formula & symmetry & system & theory & remark & result \\
\hline
Si2CGe & No. 156 & - & PBEsol & - & N(E) within ~0.2 eV of E_F 0.200 states/eV per atom \\
NbRuC & P-62m & - & PBE & - & N(E) within ~0.2 eV of E_F 0.581 states/eV per atom \\
MoNbO4 & No. 8 & - & LDA & - & N(E) within ~0.2 eV of E_F 0.341 states/eV per atom \\
NbTaC2 & R-3m & on the lattice of HfTaC2 & r²SCAN & - & N(E) within ~0.2 eV of E_F 0.344 states/eV per atom; mean magnitude of the group velocity on the Fermi surface 7.330 10⁵ m/s \\
GeSi7 & No. 146 & -1.5% biaxial strain in (0001), no Poisson relaxation & rev-vdW-DF2 & doubtful & N(E) within ~0.2 eV of E_F 0.115 states/eV per atom \\
MnFeNi2 & Pmmm & -1% biaxial strain in the (100) plane & RPBE & - & N(E) within ~0.2 eV of E_F 0.862 states/eV per atom; spin polarization near the Fermi level -45.87 %; maximum local spin moment 3.219 Bohr magnetons \\
Sn2GeSi & No. 156 & under uniaxial strain of +2% in the [0001] direction & LAK & - & N(E) within ~0.2 eV of E_F 0.203 states/eV per atom \\
titanium nitride (TiN) & No. 194 & under uniaxial strain of +1% in the [11-20] direction & BLYP & - & N(E) within ~0.2 eV of E_F 0.537 states/eV per atom \\
BaSrNb2O6 & Fm-3m & +0.5% biaxial strain in the (001) plane & r²SCAN & - & N(E) within ~0.2 eV of E_F 0.257 states/eV per atom; total energy per atom referenced to zero strain 0.799 meV per atom; average in-plane stress (tensile positive) 1.900 GPa \\
Al3B5C & No. 38 & +3% biaxial strain parallel to (001) & LDA & - & N(E) within ~0.2 eV of E_F 0.183 states/eV per atom \\
V2Nb3TaC3 & No. 8 & - & PBEsol & - & N(E) within ~0.2 eV of E_F 0.404 states/eV per atom \\
HgLi4GeO4 & No. 12 & pressure: 12 GPa & SCAN & doubtful & N(E) within ~0.2 eV of E_F 0.116 states/eV per atom \\
NbTe2 & - & sheet & rSCAN & - & N(E) within ~0.2 eV of E_F 0.962 states/eV per atom \\
SnCu3 & No. 194 & - & LDA (VWN) & doubtful & N(E) within ~0.2 eV of E_F 0.288 states/eV per atom \\
Co2NiCu2 & P3m1 & +1.5% uniaxial strain along [0001], other dimensions held & PBEsol & doubtful & N(E) within ~0.2 eV of E_F 0.853 states/eV per atom; spin polarization near the Fermi level -61.24 %; total energy per atom referenced to zero strain 2.616 meV per atom \\
InNi6As & No. 123 & -1.5% biaxial strain in (001), no Poisson relaxation & PBE & doubtful & N(E) within ~0.2 eV of E_F 0.605 states/eV per atom \\